DFT results

## clean silicon (100) surface with p(2×2) dimer buckling, band of the antisymmetric deformation of CH3 bonded to Si (6 modes per cell) at the reacting site after the step SiMe3Cl → SiMe3* + Cl*, slab model with a cell area of 1.2 nm²
rev-vdW-DF2 results
remark: the product may have lower forms
intensity-weighted centroid of the harmonic frequencies: 1397 1/cm

## α-cristobalite SiO2(101) with a single-silanol density of 4.9 nm⁻², band of the Hf-O stretch of OH bonded to Hf (mixed with the motion of the slab's own bonds; the highest in wavenumber of 3 such; one mode per cell) at the reacting site before the step Hf-O-H* + SiCl4 → Hf-O-SiCl3* + HCl (earlier: HfCl4 binds at O-H and loses Cl as HCl, then H2O replaces the grafted group's Cl with OH, releasing HCl (three times)), slab model with a cell area of 1.6 nm²
rev-vdW-DF2 results
remark: such values missed their lab check in r2SCAN+rVV10; less sure, as it couples to atoms that were held
harmonic vibrational frequency: 685 1/cm